Computed values

Within PBEsol on HSE06 geometries, C$_{O}$–Y$_{Al}$ in alpha-Al$_2$O$_3$ (charge -1, spin 1/2, about C1 symmetry, nucleus: O with 4 Al at 1.85 to 2.04 Å, 2.66 Å from the atom with the most spin) is found to have a ¹⁷O hyperfine coupling (A$_{xx}$ + A$_{yy}$ + A$_{zz}$)/3 of -19.3 MHz, an anisotropic ¹⁷O hyperfine coupling constant b (A∥ = a + 2b) of -6.78 MHz, a ¹⁷O C$_Q$ of 2.61 MHz and an integrated spin magnetization in the atom's Voronoi volume of 0.044 electrons.
Si on Hf's site next to Sn on Hf's site in monoclinic HfO2 (space group P21/c) (charge -1, spin 1/2, about C1 symmetry, nucleus: O with 1 Si at 1.67 Å and 2 Hf at 2.35 to 2.45 Å, 2.86 Å from the atom with the most spin) was studied in hybrid DFT (HSE06) (remark: this charge is never the stable one), where its ¹⁷O hyperfine coupling (A$_{xx}$ + A$_{yy}$ + A$_{zz}$)/3 equals -52.9 MHz, its anisotropic ¹⁷O hyperfine coupling constant b (A∥ = a + 2b) equals -4.55 MHz, its ¹⁷O C$_Q$ equals -5.42 MHz, its EFG asymmetry (V$_{xx}$ − V$_{yy}$)/V$_{zz}$ equals 0.25, its integrated spin magnetization in the atom's Voronoi volume equals 0.050 electrons and its spin-up minus spin-down s occupation in the atom's PAW sphere equals 0.006 electrons.
The point defect Ga$_{Zr}$ in monoclinic ZrO$_2$ (charge 0, spin 1/2, about C1 symmetry, nucleus: O with 1 Ga at 2.03 Å and 2 Zr at 2.03 to 2.05 Å, 2.71 Å from the atom with the most spin) was studied in hybrid DFT (HSE06) (remark: a lower, rearranged state exists), where its ¹⁷O hyperfine coupling (A$_{xx}$ + A$_{yy}$ + A$_{zz}$)/3 equals -2.36 MHz, its anisotropic ¹⁷O hyperfine coupling constant b (A∥ = a + 2b) equals -3.71 MHz, its ¹⁷O C$_Q$ equals -0.98 MHz, its EFG asymmetry (V$_{xx}$ − V$_{yy}$)/V$_{zz}$ equals 0.39, its integrated spin magnetization in the atom's Voronoi volume equals 0.018 electrons and its p-projected spin magnetization within the atom's PAW sphere equals 0.017 electrons.